Computed values

DFT-r2SCAN predicts that Si on B's site at the B core of the 30° Shockley partial in cubic BAs (space group F-43m, No. 216) (Burgers vector 1/6⟨112⟩, line along ⟨110⟩, glide plane (111), core structure: glide set, with its core atoms paired along the line, one defect per 13.5 Å of line) has a nearest-neighbour distance of Si in the bulk, charge state +1 of 2.28 Å and a net charge on the silicon atom from Löwdin population analysis, for the bulk defect with total charge +1 of 0.28 e.
DFT-r2SCAN predicts that Si on Ga's site at the Ga core of the 90° Shockley partial in cubic GaP (space group F-43m, No. 216) (Burgers vector 1/6⟨112⟩, line along ⟨110⟩, glide plane (111), core structure: glide set, with the double-period reconstruction, one defect per 15.4 Å of line) has a nearest-neighbour distance of Si in the bulk, charge state +1 of 2.29 Å and a net charge on the silicon atom from Löwdin population analysis, for the bulk defect with total charge +1 of 0.47 e.